According to r2SCAN, LaPdAg (P-62m) has a ρ × λ (worst axis) of 20.0 ×10⁻¹⁶ Ω m².